First-principles data

[r²SCAN-D4/SMD//B3LYP-D4] Al-O bond breaking by aqueous HF/H₃O⁺ etchant in the Al(OH)₂(H₂O)-OSi(OH)₃ cluster model of Al silicate, 3 further explicit waters, etchant at 1 mol/L, its parts already together, a path on which the metal first binds the new group (remark: this method missed its lab check; includes the metal's uptake of water; the metal may hold too few waters; forms with a further bridge, which can be much lower, were left out): relative Gibbs energy of the pre-reactive complex (25 °C, separated reactants as zero) = -43.4 kJ/mol, ΔG at 25 °C from the separated reactants to the first transition state (Al–F bond formation with hydrogen transfer) = -11.9 kJ/mol, relative Gibbs energy of intermediate 1 (bond intact, new group other than H2O on the metal center, 25 °C, separated reactants = 0) = -95.9 kJ/mol, ΔG(TS2, 2 H transfers) vs. separated reactants at 25 °C = -66.0 kJ/mol, Gibbs free energy of the second intermediate (bond intact, new non-water ligand on the metal) relative to the separated reactants at 25 °C = -67.7 kJ/mol, ΔG(TS3, Al–O cleavage) vs. separated reactants at 25 °C = -26.5 kJ/mol
[ωB97M-V/C-PCM//B3LYP-D4] hydrolysis of the In–Sb bond in the InSb cluster model InCl₂(H₂O)-SbH₂ by H2O in aqueous solution, 3 further explicit waters, in pure water, hydrolysis (remark: this method missed its lab check; includes the metal's uptake of water; the metal may hold too few waters): relative Gibbs energy of the pre-reactive complex (25 °C, separated reactants as zero) = 2.4 kJ/mol, free energy of TS1 (H transfer) relative to isolated reactants at 25 °C = 134.5 kJ/mol, ΔG(intermediate) vs. separated reactants (bond intact, no new ligand on the metal except H2O, 25 °C) = 69.4 kJ/mol, ΔG of TS2 vs. separated reactants (In–Sb cleavage, 25 °C) = 70.4 kJ/mol, G_rel of the product complex (25 °C, reference: infinitely separated reactants) = 66.7 kJ/mol
[LC-ωPBE-D3(BJ)/SMD//B3LYP-D4] wet-etch step in which aqueous NH₂O⁻ breaks the Si-H bond of the silicon model cluster Si(SiH₃)₃-H, 3 further explicit waters, etchant at 1 mol/L, associative path (remark: this method missed its lab check): relative Gibbs energy of the pre-reactive complex (25 °C, separated reactants as zero) = 30.6 kJ/mol, Gibbs energy of activation Δ‡G for TS1 measured from the isolated reactants (formation of the Si-O bond, 25 °C) = 36.9 kJ/mol, Gibbs free energy of the intermediate (adduct) relative to the separated reactants at 25 °C = 21.3 kJ/mol, Gibbs free energy of TS2 (Si–H bond cleavage with H transfer) relative to the separated reactants at 25 °C = 81.4 kJ/mol, G_rel of the product complex (25 °C, reference: infinitely separated reactants) = -19.3 kJ/mol
[r²SCAN-D4/SMD//B3LYP-D4] aqueous cleavage of the Si-O bond of Si(CH3)3-OSi(OH)3 (a cluster model of a silylated oxide or low-k film) by HCl, 3 further explicit waters, etchant at 1 mol/L, its parts already together, direct path with no adduct (remark: this method missed its lab check): relative Gibbs energy of the pre-reactive complex (25 °C, separated reactants as zero) = 9.3 kJ/mol, free energy of activation (ΔG‡) measured from the separate reactants for Si-O bond rupture accompanied by Si-Cl bond formation and hydrogen transfer at 25 °C = 107.5 kJ/mol, G_rel of the product complex (25 °C, reference: infinitely separated reactants) = 50.6 kJ/mol
[ωB97M-V/SMD//B3LYP-D4] hydrolytic Si–N scission by the acid H₃O⁺(aq) in a Si(NH₂)(OH)₂-N(SiH₃)₂ cluster representing silicon nitride, 3 further explicit waters, etchant at 1 mol/L, associative path (remark: this method missed its lab check): relative Gibbs energy of the pre-reactive complex (25 °C, separated reactants as zero) = -5.8 kJ/mol, Gibbs energy of activation Δ‡G for TS1 measured from the isolated reactants (formation of the Si-O bond, 25 °C) = 6.1 kJ/mol, free energy of intermediate 1 (adduct) at 25 °C with respect to the separated reactants = -1.7 kJ/mol, Gibbs free energy of the second intermediate (adduct) relative to the separated reactants at 25 °C = 8.5 kJ/mol, Gibbs free energy of TS3 (H transfer) relative to the separated reactants at 25 °C = 30.3 kJ/mol, free energy of adduct intermediate IM3 with respect to the isolated reactants at 25 °C = -10.5 kJ/mol
[PBE0-D3(BJ)/SMD//B3LYP-D4] reaction of HF with the SiF₂O(SiH₂O) ring (a cluster representing strained SiO₂) in water that breaks the Si–O bond of SiF₂-O, 3 further explicit waters, etchant at 1 mol/L, associative path (remark: this method missed its lab check): relative Gibbs energy of the pre-reactive complex (25 °C, separated reactants as zero) = 29.8 kJ/mol, free energy of intermediate 1 (adduct) at 25 °C with respect to the separated reactants = -30.2 kJ/mol, TS2 free energy at 25 °C referenced to infinitely separated reactants (Si-F bond forming, 2 H transfers) = 15.1 kJ/mol, Gibbs free energy of the second intermediate (adduct) relative to the separated reactants at 25 °C = -39.9 kJ/mol, free energy of adduct intermediate IM3 with respect to the isolated reactants at 25 °C = -48.0 kJ/mol, ΔG(TS3, Si–O cleavage) vs. separated reactants at 25 °C = -37.2 kJ/mol
[r²SCAN-D4/SMD//B3LYP-D4] the aqueous cleavage of the Si-H bond of SiH3-H by F⁻, 3 further explicit waters, etchant at 1 mol/L, associative path (remark: this method missed its lab check): relative Gibbs energy of the pre-reactive complex (25 °C, separated reactants as zero) = 25.9 kJ/mol, Gibbs energy of activation Δ‡G for TS1 measured from the isolated reactants (formation of the Si-F bond, 25 °C) = 63.0 kJ/mol, Gibbs free energy of the intermediate (adduct) relative to the separated reactants at 25 °C = 53.2 kJ/mol, Gibbs free energy of TS2 (Si–H bond cleavage with H transfer) relative to the separated reactants at 25 °C = 90.8 kJ/mol, G_rel of the product complex (25 °C, reference: infinitely separated reactants) = -20.1 kJ/mol
[r²SCAN-D4/SMD//B3LYP-D4] Si(NH₂)₂(OH)-OSiH₃ + OH⁻ reaction in water (Si–O cleavage, silicon oxynitride cluster model), 3 further explicit waters, etchant at 1 mol/L, associative path (remark: this method missed its lab check): relative Gibbs energy of the pre-reactive complex (25 °C, separated reactants as zero) = -10.7 kJ/mol, ΔG at 25 °C from the separated reactants to the first transition state (Si–O bond formation with hydrogen transfer) = 43.9 kJ/mol, Gibbs free energy of the intermediate (adduct) relative to the separated reactants at 25 °C = 12.2 kJ/mol, ΔG of TS2 vs. separated reactants (Si–O cleavage, 25 °C) = 30.6 kJ/mol, G_rel of the product complex (25 °C, reference: infinitely separated reactants) = -5.6 kJ/mol
[PBE0-D3(BJ)/SMD//B3LYP-D4] oxidative attack of H₂O₂ on the Ge–Sn bond of the GeF₃–SnH₃ cluster model of GeSn in water, 3 further explicit waters, etchant at 1 mol/L, multistep oxidation (remark: this method missed its lab check): relative Gibbs energy of the pre-reactive complex (25 °C, separated reactants as zero) = 28.4 kJ/mol, free energy at 25 °C of the 1st intermediate, before bond scission, taking the separated reactants as zero = 27.9 kJ/mol, Gibbs energy of the second transition state relative to the separated reactants (Ge-O forms and Sn-O breaks, 25 °C) = 39.8 kJ/mol, Gibbs free energy of the second intermediate (adduct) relative to the separated reactants at 25 °C = 30.9 kJ/mol, Gibbs energy of the third transition state relative to the separated reactants (Sn-O forms, Ge-Sn breaks and Ge-O breaks, 25 °C) = 79.4 kJ/mol, Gibbs energy of the third intermediate relative to the separated reactants (with the bond broken and nothing in its place, 25 °C) = 31.3 kJ/mol
[r²SCAN-D4/SMD//B3LYP-D4] Ge–O bond cleavage in Ge(OH)₃-OSiH₃ (a cluster model of SiGe oxide) by aqueous OH⁻, 3 further explicit waters, etchant at 1 mol/L, associative path (remark: this method missed its lab check): relative Gibbs energy of the pre-reactive complex (25 °C, separated reactants as zero) = -15.2 kJ/mol, ΔG at 25 °C from the separated reactants to the first transition state (Ge–O bond formation with hydrogen transfer) = 10.6 kJ/mol, Gibbs free energy of the intermediate (adduct) relative to the separated reactants at 25 °C = -30.2 kJ/mol, ΔG of TS2 vs. separated reactants (Ge–O cleavage, 25 °C) = -4.3 kJ/mol, G_rel of the product complex (25 °C, reference: infinitely separated reactants) = -26.9 kJ/mol
[LC-ωPBE-D3(BJ)/SMD//B3LYP-D4] Si–O bond cleavage in Si(OH)₃-OGe(OH)₃ (a cluster model of SiGe oxide) by HF in aqueous solution, 3 further explicit waters, etchant at 1 mol/L, associative path (remark: this method missed its lab check): relative Gibbs energy of the pre-reactive complex (25 °C, separated reactants as zero) = 14.2 kJ/mol, ΔG at 25 °C from the separated reactants to the first transition state (Si–F bond formation with hydrogen transfer) = 51.2 kJ/mol, free energy of intermediate 1 (adduct) at 25 °C with respect to the separated reactants = 30.8 kJ/mol, free energy of the hydrogen-transfer transition state TS2 with respect to the isolated reactants at 25 °C = 30.2 kJ/mol, Gibbs free energy of the second intermediate (adduct) relative to the separated reactants at 25 °C = 27.7 kJ/mol, ΔG(TS3, Si–O cleavage) vs. separated reactants at 25 °C = 32.6 kJ/mol
[r²SCAN-D4/SMD//B3LYP-D4] aqueous cleavage of the Zr-O bond of Zr(OH)3-OSi(OH)3 (a cluster model of a silicate of Zr) by acid hydrolysis with H3O⁺, 3 further explicit waters, etchant at 1 mol/L, hydrolysis (remark: this method missed its lab check; includes the metal's uptake of water; the metal may hold too few waters; forms with a further bridge, which can be much lower, were left out): relative Gibbs energy of the pre-reactive complex (25 °C, separated reactants as zero) = -55.9 kJ/mol, ΔG(separated reactants → TS) at 25 °C for Zr–O rupture = 1.1 kJ/mol, G_rel of the product complex (25 °C, reference: infinitely separated reactants) = -32.3 kJ/mol
[ωB97M-V/SMD//B3LYP-D4] Ge–O bond cleavage in Ge(OH)₃-OGeH₃ (a cluster model of GeO₂) by HF₂⁻ in aqueous solution, 3 further explicit waters, etchant at 1 mol/L, associative path (remark: this method missed its lab check): relative Gibbs energy of the pre-reactive complex (25 °C, separated reactants as zero) = 11.7 kJ/mol, Gibbs energy of activation Δ‡G for TS1 measured from the isolated reactants (formation of the Ge-F bond, 25 °C) = 36.4 kJ/mol, free energy of intermediate 1 (adduct) at 25 °C with respect to the separated reactants = 8.3 kJ/mol, free energy of the hydrogen-transfer transition state TS2 with respect to the isolated reactants at 25 °C = 26.1 kJ/mol, Gibbs free energy of the second intermediate (adduct) relative to the separated reactants at 25 °C = 6.5 kJ/mol, ΔG(TS3, Ge–O cleavage) vs. separated reactants at 25 °C = 21.4 kJ/mol
[LC-ωPBE-D3(BJ)/SMD//B3LYP-D4] the aqueous cleavage of the Ge-H bond of GeH(GeH3)2-H (a cluster model of germanium) by HF with H3O⁺, 3 further explicit waters, etchant at 1 mol/L, its parts already together, direct path with no adduct (remark: this method missed its lab check): relative Gibbs energy of the pre-reactive complex (25 °C, separated reactants as zero) = 26.4 kJ/mol, ΔG‡ vs. separated reactants (Ge–F formation, Ge–H cleavage, 3 H transfers, 25 °C) = 135.3 kJ/mol, G_rel of the product complex (25 °C, reference: infinitely separated reactants) = 15.5 kJ/mol
[LC-ωPBE-D3(BJ)/SMD//B3LYP-D4] Si–O bond scission in aqueous SiF₃-OSi(OH)₃, a molecular model of SiO₂, by H2O with the aid of NH₃, 3 further explicit waters, etchant at 1 mol/L, associative path (remark: this method missed its lab check): relative Gibbs energy of the pre-reactive complex (25 °C, separated reactants as zero) = 0.8 kJ/mol, Gibbs energy of activation Δ‡G for TS1 measured from the isolated reactants (formation of the Si-O bond, 25 °C) = 13.7 kJ/mol, free energy of intermediate 1 (adduct) at 25 °C with respect to the separated reactants = 5.0 kJ/mol, ΔG(TS2, 2 H transfers) vs. separated reactants at 25 °C = 4.4 kJ/mol, Gibbs free energy of the second intermediate (adduct) relative to the separated reactants at 25 °C = -51.8 kJ/mol, relative Gibbs energy of the third transition state (Si-O bond formation, 25 °C, separated reactants = 0) = -16.8 kJ/mol
[ωB97M-V/C-PCM//B3LYP-D4] the aqueous cleavage of the Ge-O bond of GeF3-OGe(OH)3 (a cluster model of GeO2) by HF, 3 further explicit waters, etchant at 1 mol/L, associative path (remark: this method missed its lab check): relative Gibbs energy of the pre-reactive complex (25 °C, separated reactants as zero) = 24.4 kJ/mol, free energy of intermediate 1 (adduct) at 25 °C with respect to the separated reactants = -30.3 kJ/mol, Gibbs free energy of TS2 (Ge–O bond formation) relative to the separated reactants at 25 °C = -21.6 kJ/mol, Gibbs free energy of the second intermediate (adduct) relative to the separated reactants at 25 °C = -34.8 kJ/mol, free energy of adduct intermediate IM3 with respect to the isolated reactants at 25 °C = -45.3 kJ/mol, Gibbs free energy of the fourth intermediate (adduct) relative to the separated reactants at 25 °C = -27.5 kJ/mol
[r²SCAN-D4/SMD//B3LYP-D4] the aqueous cleavage of the Hf-O bond of HfF3-OSi(OH)3 (a cluster model of a silicate of Hf) by H3PO4, 3 further explicit waters, etchant at 1 mol/L, a path on which the metal first binds the new group (remark: this method missed its lab check; includes the metal's uptake of water; the metal may hold too few waters; forms with a further bridge, which can be much lower, were left out): relative Gibbs energy of the pre-reactive complex (25 °C, separated reactants as zero) = -84.4 kJ/mol, relative Gibbs energy of intermediate 1 (bond intact, new group other than H2O on the metal center, 25 °C, separated reactants = 0) = -48.9 kJ/mol, Gibbs free energy of the second intermediate (bond intact, new non-water ligand on the metal) relative to the separated reactants at 25 °C = -103.2 kJ/mol, Gibbs free energy of TS3 (H transfer) relative to the separated reactants at 25 °C = -90.6 kJ/mol, G_rel of intermediate 3 (bond intact, new non-H2O ligand on metal, zero at separated reactants, 25 °C) = -92.5 kJ/mol, G_rel of the product complex (25 °C, reference: infinitely separated reactants) = -99.8 kJ/mol
[ωB97M-V/SMD//B3LYP-D4] In–O bond cleavage in In(OH)₂(H₂O)-OIn(OH)₂(H₂O) (In₂O₃ cluster model) by HF₂⁻ and NH₄⁺ in aqueous solution, 3 further explicit waters, etchant at 1 mol/L, its parts already together, a path on which the metal first binds the new group (remark: this method missed its lab check; includes the metal's uptake of water; the metal may hold too few waters; forms with a further bridge, which can be much lower, were left out): relative Gibbs energy of the pre-reactive complex (25 °C, separated reactants as zero) = -58.7 kJ/mol, Gibbs energy of activation Δ‡G for TS1 measured from the isolated reactants (formation of the In-F bond, 25 °C) = -53.2 kJ/mol, free energy at 25 °C of the intermediate with the bond unbroken and a new non-aqua ligand on the metal centre, relative to the isolated reactants = -78.1 kJ/mol, G_rel of the product complex (25 °C, reference: infinitely separated reactants) = -30.4 kJ/mol
[ωB97M-V/C-PCM//B3LYP-D4] aqueous cleavage of the Si-O bond of SiH-O at a corner of the cage Si4O6, whose other corners bear H (a cluster model of hydrogen silsesquioxane) by F⁻, 3 further explicit waters, etchant at 1 mol/L, associative path (remark: this method missed its lab check): relative Gibbs energy of the pre-reactive complex (25 °C, separated reactants as zero) = 46.7 kJ/mol, Gibbs free energy of the intermediate (adduct) relative to the separated reactants at 25 °C = -6.1 kJ/mol, ΔG of TS2 vs. separated reactants (Si–O cleavage, 25 °C) = 0.2 kJ/mol, G_rel of the product complex (25 °C, reference: infinitely separated reactants) = -62.8 kJ/mol
[DLPNO-CCSD(T)/CBS//B3LYP-D4 plus ωB97M-V/SMD solvation] rupture of the Si–O bond of the HSQ model compound SiH₂(OSiH₃)–OSiH₃ by the OH⁻ anion in aqueous media, 3 further explicit waters, etchant at 1 mol/L, associative path (remark: this method missed its lab check): relative Gibbs energy of the pre-reactive complex (25 °C, separated reactants as zero) = 40.7 kJ/mol, ΔG at 25 °C from the separated reactants to the first transition state (Si–O bond formation with hydrogen transfer) = 48.1 kJ/mol, Gibbs free energy of the intermediate (adduct) relative to the separated reactants at 25 °C = 1.5 kJ/mol, ΔG of TS2 vs. separated reactants (Si–O cleavage, 25 °C) = 21.8 kJ/mol, G_rel of the product complex (25 °C, reference: infinitely separated reactants) = -7.6 kJ/mol
[PBE0-D3(BJ)/SMD//B3LYP-D4] aqueous Si-Si bond oxidation by H₂O₂ with added HCl in the Si(SiH₃)F₂-SiH₃ cluster used to model silicon, 3 further explicit waters, etchant at 1 mol/L, its parts already together, multistep oxidation (remark: this method missed its lab check): relative Gibbs energy of the pre-reactive complex (25 °C, separated reactants as zero) = 21.1 kJ/mol, Gibbs free energy of the intermediate (adduct) relative to the separated reactants at 25 °C = 53.0 kJ/mol, G_rel of TS2 (Si–O formation + Si–Si scission + O–O scission + H transfer, 25 °C, zero at isolated reactants) = 70.5 kJ/mol, G_rel of the product complex (25 °C, reference: infinitely separated reactants) = -514.9 kJ/mol
[ωB97M-V/SMD//B3LYP-D4] aqueous cleavage of the Si-As bond of SiH2(OH)-AsH2 (a cluster model of arsenic-doped silicon) by F⁻, 3 further explicit waters, etchant at 1 mol/L, associative path (remark: this method missed its lab check): relative Gibbs energy of the pre-reactive complex (25 °C, separated reactants as zero) = 22.3 kJ/mol, Gibbs energy of activation Δ‡G for TS1 measured from the isolated reactants (formation of the Si-F bond, 25 °C) = 43.2 kJ/mol, free energy of intermediate 1 (adduct) at 25 °C with respect to the separated reactants = 25.4 kJ/mol, ΔG of TS2 vs. separated reactants (Si–As cleavage, 25 °C) = 30.5 kJ/mol, free energy of intermediate 2, with the bond cleaved and a new group on the centre, relative to the isolated reactants at 25 °C = 21.0 kJ/mol, Gibbs free energy of TS3 (H transfer) relative to the separated reactants at 25 °C = 25.1 kJ/mol
[r²SCAN-D4/SMD//B3LYP-D4] the aqueous cleavage of the Si-N bond of Si(NHSiH3)2(NH2)-NH2 (a cluster model of silicon nitride) by acid hydrolysis with H3O⁺, 3 further explicit waters, etchant at 1 mol/L, associative path (remark: this method missed its lab check): relative Gibbs energy of the pre-reactive complex (25 °C, separated reactants as zero) = -18.6 kJ/mol, free energy of intermediate 1 (adduct) at 25 °C with respect to the separated reactants = -14.6 kJ/mol, Gibbs free energy of the second intermediate (adduct) relative to the separated reactants at 25 °C = -14.6 kJ/mol, ΔG(separated reactants → TS3) at 25 °C with 2 H transfers in TS3 = -16.1 kJ/mol, free energy of adduct intermediate IM3 with respect to the isolated reactants at 25 °C = -58.8 kJ/mol, TS4 Gibbs energy ΔG referenced to the separate reactants at 25 °C (Si–N bond rupture) = -43.0 kJ/mol
[ωB97M-V/C-PCM//B3LYP-D4] Si–Si cleavage step in silicon wet etching by aqueous HF₂⁻ with NH₄⁺ (cluster model Si(SiH₃)F₂-SiH₃), 3 further explicit waters, etchant at 1 mol/L, its parts already together, associative path (remark: this method missed its lab check): relative Gibbs energy of the pre-reactive complex (25 °C, separated reactants as zero) = 23.2 kJ/mol, Gibbs energy of activation Δ‡G for TS1 measured from the isolated reactants (formation of the Si-F bond, 25 °C) = 22.6 kJ/mol, free energy of intermediate 1 (adduct) at 25 °C with respect to the separated reactants = 6.0 kJ/mol, free energy of intermediate 2, with the bond cleaved and a new group on the centre, relative to the isolated reactants at 25 °C = 57.5 kJ/mol, relative free energy ΔG of the bond-cleaved intermediate Int3 bearing a new group on the centre at 25 °C (separated reactants taken as zero) = 51.8 kJ/mol, G_rel of the product complex (25 °C, reference: infinitely separated reactants) = -129.1 kJ/mol